* Ga4NP2As in Cm: DFT-PBEsol theoretical Eg 0.00 eV
* ordered Hf0.8Zr0.2S2 in C2/m, No. 12, 2D slab, layer number N = 1: DFT (LDA) theoretical Eg 1.07 eV
* Pt3Ag5(110) slab in P4/mmm, No. 123, thickness t = 4.0 Å: DFT-r2SCAN theoretical Eg 0.00 eV
* TaW2 in P21/m, No. 11: DFT-HSE06 theoretical Eg 0.00 eV
* NiNbO4 in I41md, (110) surface, 9.3 Å film: HISS theoretical Eg 1.76 eV
* NaLi2Ca6N3Te3 in C2/m, No. 12: HSE12s theoretical Eg 1.29 eV
* LaIrZn, slab cut parallel to the (11-20) plane, ~11 Å thick, outermost Ir replaced by Ru: DFT-HSE06 theoretical Eg 0.00 eV
* β-W(311) slab, thickness t = 5.1 Å: DFT-HSE06 theoretical Eg 0.00 eV; vs observed: bulk W (β, Pm-3n): band gap 0 eV (a metal, no gap)